compound & system & method & remark & overall permeation barrier along the optimal minimum-energy path (MEP) through the glass, referenced to the isolated gas species [eV] & diffusion activation energy E$_D$ (maximum along the most favourable pathway through the glass, measured from the most stable site) [eV] \\
\hline
amorphous SiO2 of ordinary density, built by bond switching & one N2 molecule, at one cell's bottleneck, in a ring of 7 Si and 7 O atoms, centred 2.38 Å from the nearest atom of the undisturbed glass, closest contact N to O 2.55 Å & rev-vdW-DF2 on r2SCAN+rVV10 geometries & the same calculation in r2SCAN+rVV10 missed its lab check on average over such films; the glass is a bond-switching model & 0.67 & 0.91 \\
glassy SiO_x at x = 1.75 (Si$_{40}$O$_{70}$ structural model) & one Ar atom, bottleneck of one cell, ring = 7 Si + 6 O, d(bottleneck center–nearest atom) = 2.17 Å in the unperturbed host, guest–host d$_{min}$ = 2.62 Å for Ar···O & PBE0-D3(BJ) on r2SCAN+rVV10 geometries & not checked against measurements; the glass is a bond-switching model & 1.41 & 1.66 \\